First-principles data

We ran optB88-vdW on indium monosulfide (No. 225) and found that its formation energy from the elements is -0.58 eV atom⁻¹. In experiments on InS (Pnnm), the formation enthalpy is -0.7157 eV/atom (298.15 K).
When Lu2Y2O (No. 123) is calculated with HSE06 (remark: doubtful: it includes the strain energy of another functional's geometry), the formation energy from the elements is -1.05 eV atom⁻¹.
When InScY (No. 129) is calculated with r2SCAN, the formation energy from the elements is -0.48 eV atom⁻¹.
When TiHf2CN (No. 160) is calculated with PET-MAD-S 1.6 (machine-learned potential), the formation energy from the elements is -1.28 eV atom⁻¹.
When K4Sr4AsPBi2 (No. 107) is calculated with r2SCAN, the formation energy from the elements is -0.87 eV atom⁻¹.
We ran PBEsol on NbHfSc2Ge2 (No. 115) and found that its formation energy from the elements is -0.69 eV atom⁻¹.
We ran HSE06 on Ag4O3 (No. 141) and found that its formation energy from the elements is 0.10 eV atom⁻¹.
When AuSnAs (R3m) is calculated with MS2, the formation energy from the elements is 0.09 eV atom⁻¹.
When GaCuNiLa (No. 160) is calculated with SevenNet-0 (machine-learned potential), the formation energy from the elements is -0.45 eV atom⁻¹.
We ran rVV10 on Cu2SbNS8 (No. 5) and found that its formation energy from the elements is 0.16 eV atom⁻¹.
When Ga3Y (No. 221) is calculated with r2SCAN, the formation energy from the elements is -0.55 eV atom⁻¹.
We ran r2SCAN on Sn2PtS3Se3 (No. 156) (remark: doubtful: it includes the strain energy of another functional's geometry) and found that its formation energy from the elements is -0.43 eV atom⁻¹.